TlBi2O4I [P4/mmm] by optB86b-vdW -> density 9.07 g/cm³, energy above competing phases 17 meV/atom
PSI [#14] by HSE06 hybrid DFT -> computed least direct gap 2.67 eV